1. GaN (gallium nitride), phosphorus substituting for nitrogen, charge +1, spin 1/2, about C1 symmetry, nucleus: Ga with 3 N at 1.93 Å and 1 P at 2.23 Å, 2.23 Å from the atom with the most spin: DFT-HSE06 (remark: the isotropic part lacks core polarization) A_iso(⁶⁹Ga) -47.4 MHz, anisotropic part (A∥ − a_iso)/2 of the ⁶⁹Ga hyperfine interaction -1.61 MHz
2. GaP (gallium phosphide), phosphorus–gallium divacancy (V_{P}–V_{Ga}), charge +1, spin 1/2, about Cs symmetry, nucleus: Ga with 4 P at 2.34 to 2.38 Å, 2.35 Å from the atom with the most spin, mean of 2 alike: DD-PBE0 on HSE06 geometries (remark: the isotropic part lacks core polarization) A_iso(⁶⁹Ga) -35.7 MHz, anisotropic part (A∥ − a_iso)/2 of the ⁶⁹Ga hyperfine interaction 4.47 MHz